{"formula": "ordered Sb2Se1.5S1.5", "sg": "P2/m", "case": "two-dimensional (2D) nanosheet, layer count 1", "xc": "optB88-vdW", "cleavage energy [J/m²]": 0.40}
{"formula": "NbWSe4", "sg": "Pmmn", "xc": "GFN1-xTB (tight binding)", "density of states within about 0.4 eV of the Fermi level [states/eV per atom]": 0.557}
{"formula": "β-Zr2N2S", "case": "As-on-S substitution (As_{S}), 25% As doping", "xc": "r2SCAN", "remark": "doubtful", "net spin moment of the cell [μB]": 0.076, "largest spin moment on one atom [μB]": 0.041}
{"formula": "BAl3N4", "sg": "P-43m", "case": "Co-on-B substitution (Co_{B}), substitution level 1/4", "xc": "LDA", "remark": "doubtful", "net spin moment of the cell [μB]": 4}